[DD-r2SCAN] ZrSiO4 in I41/amd, B migration by the interstitial mechanism, path: the lowest for long-range travel, charge -1 (remark: not checked against measurements): migration barrier = 1.29 eV
[optB86b-vdW on r2SCAN geometries] tetragonal MoSi₂ in I4/mmm, vacancy-mediated In diffusion, substituting for Si, as a complex with a vacant Si site (remark: not checked against measurements; activation energies built on it missed their lab check): migration barrier (within the (001) plane) = 0.77 eV, upper bound on the migration barrier (in all three dimensions) = 1.52 eV, top of the highest hop in which the guest moves (above the lowest guest-vacancy pair) = 0.38 eV
[DFT (r2SCAN)] tetragonal HfSiO₄ in I4₁/amd, Ti interstitial migration, path: the lowest for long-range travel along one line, charge +4 (remark: depends on the cell's size; not checked against measurements): migration barrier = 1.12 eV
[DFT (r2SCAN)] diffusion of the interstitial N along the coincidence interface of C54 TiSi2(001) with Ru(0001), matched at 1:3 surface cells, rotated by 29.9°, Ru strained by 2% and 1.4%, with a the shortest axis and c the longest (remark: this method missed its lab check; an idealized interface): migration barrier (along [110]) = 0.73 eV, migration barrier (in the plane, perpendicular to [110]) = 0.89 eV, migration barrier in the easiest direction minus the bulk's = -0.20 eV, migration barrier in the easiest direction minus the bulk's, plus the segregation energy = -0.54 eV
[DFT (r2SCAN)] cubic Ni₃Si in Pm3̄m, vacancy-mediated Ta diffusion, substituting for Ni, as a complex with a vacant Ni site (remark: not checked against measurements; an upper bound; activation energies built on it missed their lab check): migration barrier (in all three dimensions) = 1.10 eV, top of the highest hop in which the guest moves (above the lowest guest-vacancy pair) = 0.49 eV
[RPBE on r2SCAN geometries] Ti2AlN in P63/mmc, La migration by the vacancy mechanism, on Al's site, paired with a vacancy of Al (remark: not checked against measurements; activation energies built on it missed their lab check): migration barrier (within the (001) plane) = 1.13 eV, top of the highest hop in which the guest moves (above the lowest guest-vacancy pair) = 1.13 eV
[RPBE on r2SCAN geometries] cubic HfN in Fm3̄m, Os interstitial migration (remark: not checked against measurements): migration barrier (in all three dimensions) = 0.63 eV, solution energy at the highest saddle (against bulk Os) = 10.46 eV, energy of the true interstitial above the lowest form, where it takes a host atom's site = 0.40 eV, migration barrier as a true interstitial, never resting on a host atom's site = 0.23 eV
[optB86b-vdW on r2SCAN geometries] cubic NiSi₂ in Fm3̄m, vacancy-mediated Cr diffusion, substituting for Ni, as a complex with a vacant Ni site (remark: not checked against measurements; activation energies built on it missed their lab check): migration barrier (in all three dimensions) = 3.43 eV, top of the highest hop in which the guest moves (above the lowest guest-vacancy pair) = 3.43 eV